DFT results

Within r2SCAN+rVV10, fcc copper (001) (d_slab = 8.9 Å) is found to have an average DOS within approximately ±0.2 eV of the Fermi level of 0.309 states/eV per atom. Within r2SCAN+D3(BJ), SnPt₂S₆ (No. 162) is found to have a calculated band-gap energy of 1.46 eV. Ge₅Si (No. 146) was studied in TASK, where its calculated largest energy gap near the Fermi level equals 0.439 eV and its calculated HOMO-LUMO gap equals 0.439 eV. A S_Cl center in sylvite (potassium chloride) (site fraction 1/16) was studied in GGA-PBE, where its total magnetization of the cell equals 1 Bohr magnetons and its highest spin moment of any atom equals 0.932 Bohr magnetons. Within HSE06@PBE, ordered In₀.₅Ga₀.₅S (No. 160) is found to have a calculated min. direct gap of 1.640 eV. Within GW (G0W0@PBE), ordered Na₀.₇₅Li₀.₂₅Cl (No. 221) is found to have a calculated band-gap energy of 8.13 eV. The (11-20) surface of InGaP2 (R-3m) (7.5 Å film) was studied in r²SCAN, where its surface formation energy equals 0.49 J m⁻². Within GGA-PBEsol, ordered Ga₀.₅Al₀.₅Sb₀.₂₅As₀.₇₅ (No. 38) is found to have a unit-cell parameter a of 4.091 Å, a lattice parameter b of 8.191 Å and a unit-cell parameter c of 11.57 Å. Ga₃As₂Sb (11-20) (No. 156) (d_slab = 8.2 Å) was studied in HSE, where its VBM depth below vacuum equals 5.19 eV. Within r²SCAN, the (11-20) surface of GaAlNAs (P3m1) (9.0 Å film) is found to have a calculated band-gap energy of 0.35 eV. Within GGA-PBE, the (11-20) surface of Ga2NP (P3m1) (7.0 Å film) is found to have a calculated band-gap energy of 1.16 eV. AlN (F-43m) was studied in HSE, where its calculated band-gap energy equals 4.57 eV. In the lab, AlN (F-43m) shows a band gap of 5.4 eV (zincblende, indirect). Within GGA-PBEsol, HfNi₂Si₂ (No. 139) is found to have a unit-cell parameter a of 3.711 Å, a unit-cell parameter c of 9.603 Å, a D_calc of 8.840 g/cm3, a mean nearest-neighbour (NN) spacing of 2.365 Å and a shortest nearest-neighbor distance of 2.240 Å. Within r2SCAN0, a neutral S-on-Se antisite in Cd4SSeTe2 (R3m) (32-atom cell) is found to have a calculated largest energy gap near the Fermi level of 1.760 eV and a calculated HOMO-LUMO gap of 1.760 eV. A (110) thin film of disilicon dinitride oxide (thickness ≈ 14 Å, As substituted for the outermost N) was studied in LDA, where its calculated min. direct gap equals 1.524 eV. ordered Ta₀.₅Nb₀.₅Ru (110) (No. 123) (d_slab = 8.7 Å) was studied in r²SCAN, where its surface formation energy equals 2.56 J m⁻². RuCoSi (No. 189) was studied in GGA-PBEsol, where its unit-cell parameter a equals 6.707 Å and its unit-cell parameter c equals 2.771 Å. CoAgAl₂ (No. 123) was studied in PET-OMat-S (machine-learned potential), where its volume per atom equals 14.1 Å3/atom. Within GGA-PBEsol, a freestanding sheet of Sn₃H (F-terminated in place of the outermost H) (remark: doubtful: the k-points may have missed a band edge, or a crossing of bands) is found to have a VBM depth below vacuum of 6.89 eV. Within LDA, L12 scandium trialuminide (111) (No. 221) (d_slab = 9.4 Å) (remark: doubtful) is found to have an average DOS within approximately ±0.2 eV of the Fermi level of 0.500 states/eV per atom. Within LDA, the (0001) surface of In2S3 (R-3c) (8.7 Å film) is found to have a VBM depth below vacuum of 6.97 eV. Within PBE+U+D3, a Cuᵢ⁰ center in ordered Rb₀.₇₅Na₀.₂₅MgF₃ (No. 229) (periodic cell with 40 atoms) is found to have a total magnetization of the cell of 1 Bohr magnetons and a highest spin moment of any atom of 0.421 Bohr magnetons. A neutral Sn-on-Ge antisite (next to 1 Si and 3 Sn) in Sn2GeSi (P3m1) (32-atom cell) was studied in RPBE, where its average DOS within approximately ±0.4 eV of the Fermi level equals 0.135 states/eV per atom. A V_Ge⁰ center in GeC₇ (No. 215) (periodic cell with 64 atoms) was studied in GGA-PBE, where its total magnetization of the cell equals 2 Bohr magnetons and its highest spin moment of any atom equals 0.229 Bohr magnetons.